{"compound": "In2Al2NSb3", "space_group": "Pmm2", "method": "r²SCAN+SOC", "mean atomic volume [Å^3/atom]": 25.8}
{"compound": "Mg6CuAg", "space_group": "I4/mmm", "method": "PET-OMat-S (machine-learned potential)", "C44 [GPa]": 40.81, "Poisson's ratio (Hill)": 0.280, "longitudinal sound speed in the polycrystalline material [km s⁻¹]": 4.702, "polycrystalline shear wave velocity [km s⁻¹]": 2.599, "θ_D from elastic constants [K]": 318.8}
{"compound": "Li2InBS4", "space_group": "I-4", "method": "DFT (PBEsol)", "CBM effective mass [mₑ]": 0.41}
{"compound": "Ti3Sn", "space_group": "Pm-3m", "system": "+0.5% uniaxial strain along [111]", "method": "HSEsol", "remark": "without LO-TO splitting", "highest phonon wavenumber at q = 0 (without LO–TO splitting) [cm-1]": 266}
{"compound": "Ga2B2N3As", "space_group": "Cm", "method": "DFT (r2SCAN)", "remark": "without LO-TO splitting", "highest phonon wavenumber at q = 0 (without LO–TO splitting) [cm-1]": 937}
{"compound": "Fe3PtB2", "space_group": "Fmm2", "method": "vdW-DF", "remark": "doubtful: it includes the strain energy of another functional's geometry", "E_form [eV/atom]": -0.13}
{"compound": "ordered Mg0.25Hg0.75Te", "space_group": "R3m", "method": "DFT (PBEsol)", "remark": "without LO-TO splitting", "highest phonon wavenumber at q = 0 (without LO–TO splitting) [cm-1]": 250}
{"compound": "C5P4", "space_group": "R3c", "method": "B3LYP", "calculated band gap [eV]": 3.90}
{"compound": "MgBe2SeS2", "space_group": "Cc", "system": "uniaxial strain ∥ [001]: +2.4%", "method": "SG4", "calculated minimum direct band gap [eV]": 2.822}
{"compound": "ordered Ta0.5Nb0.5Mo", "space_group": "C2/m", "method": "SevenNet-0 (machine-learned potential)", "remark": "without LO-TO splitting", "highest phonon wavenumber at q = 0 (without LO–TO splitting) [cm-1]": 181}
{"compound": "BaMg3La2", "space_group": "P4/mmm", "system": "uniaxial strain ∥ [110]: -1.5%", "method": "hybrid DFT (HSE06)", "remark": "without LO-TO splitting", "highest phonon wavenumber at q = 0 (without LO–TO splitting) [cm-1]": 201}
{"compound": "chalcopyrite ZnSiAs2", "space_group": "I-42d", "system": "at 2 GPa", "method": "hybrid DFT (HSE06)", "calculated band gap [eV]": 1.75, "expt.": "ZnSiAs2 (I-42d) at ambient pressure: band gap = 1.74 eV"}
{"compound": "In8SnPb", "space_group": "C2/m", "system": "-0.8% biaxial strain in the (010) plane", "method": "DFT (PBEsol)", "density of electronic states g(E) within roughly 0.2 eV on either side of the Fermi level [states/eV per atom]": 0.443, "mean in-plane stress (negative in compression) [GPa]": -0.395}
{"compound": "Mg2LaAg2", "space_group": "I4/mmm", "method": "PET-OMat-S (machine-learned potential)", "remark": "without LO-TO splitting", "highest phonon wavenumber at q = 0 (without LO–TO splitting) [cm-1]": 258}
{"compound": "RbRaF6", "space_group": "Pm-3", "system": "+2% uniaxial deformation along [001], cell otherwise fixed", "method": "hybrid DFT (HSE06)", "calculated band gap [eV]": 0.00}
{"compound": "Sn3S4Te2", "space_group": "P-3m1", "method": "rVV10", "mass per unit volume [g/cm3]": 5.122, "⟨d_NN⟩ [Å]": 2.740, "lattice parameter a [Å]": 3.863, "lattice parameter c [Å]": 18.55, "mean distance between the Sn site and its first-shell neighbors [Å]": 2.668}